DFT results

At the HSE06 hybrid DFT level, an As_i center in indium aluminum arsenide (InAl2As3) (Cc) (remark: further charges may be stable) shows an acceptor ionization energy (0/-) of 0.93 eV and a transition level ε(0/-) measured down from the CBM of 1.11 eV. According to r2SCAN meta-GGA, the (0001) surface of 2H-Si (Si-terminated, with Si beneath) has a work function of 4.77 eV. In experiments on Si (Fd-3m), the work function is 4.85 eV (intrinsic).